DFT (r2SCAN) predicts that ThGa2 [P6/mmm] has an unscreened intraband plasma energy of 2.89 eV, a lowest principal unscreened plasma frequency of 2.59 eV, a lowest-energy plasmon of 14.24 eV, a negative of the ratio of the real to the imaginary part of the permittivity at 633 nm of 0.06, a solar absorptivity of the opaque material of 43 % and a luminous transmittance of a 10 nm thick film of 24 %.
DFT (r2SCAN) gives Ba2Pd4GeAs3 [P-4m2, tetragonal] an unscreened intraband plasma energy of 3.98 eV, a lowest principal unscreened plasma frequency of 2.09 eV, a lowest-energy plasmon of 12.56 eV, a negative of the ratio of the real to the imaginary part of the permittivity at 633 nm of 0.72, a solar absorptivity of the opaque material of 42 % and a luminous transmittance of a 10 nm thick film of 54 %.
DFT (r2SCAN) predicts that Rh2ZnGa [Pmma, orthorhombic] has an unscreened intraband plasma energy of 5.66 eV, a lowest principal unscreened plasma frequency of 5.46 eV, a lowest-energy plasmon of 19.05 eV, a solar absorptivity of the opaque material of 43 %, a luminous transmittance of a 10 nm thick film of 26 % and a hyperbolic bandwidth of 0.00 eV.
DFT (r2SCAN) gives CaMg2Ga6 [P6/mmm] an unscreened intraband plasma energy of 6.82 eV, a lowest principal unscreened plasma frequency of 5.67 eV, a lowest-energy plasmon of 13.73 eV, a negative of the ratio of the real to the imaginary part of the permittivity at 633 nm of 0.04, a solar absorptivity of the opaque material of 26 % and a luminous transmittance of a 10 nm thick film of 13 %.